Ge3C (space group P3m1)
functional: DFT (PBE)
remark: without LO-TO splitting
highest phonon wavenumber at q = 0 (without LO–TO splitting): 631 cm-1

6H-ZnS (space group P63mc)
functional: DFT (PBE)
lattice parameter a: 3.851 angstrom
lattice constant c: 18.89 angstrom
mass density: 4.001 g/cm3
mean nearest-neighbour distance: 2.359 angstrom
experimental value: a = 3.82, c = 18.71 Å (6H), density 4.099 g/cm³ (6H)

rhombohedral ordered In1.5Ga0.5O3 (space group R-3), ordered R-3 structure with 50% unlike-atom pairs
functional: r2SCAN+D3(BJ)-ATM
total energy with respect to the R3-ordered phase: 8.432 meV atom⁻¹

orthorhombic LaZrNO2 (space group Pmma), P = 5 GPa
functional: DFT (r2SCAN)
remark: doubtful
directionally averaged hole effective mass (harmonic mean): 0.657 m_e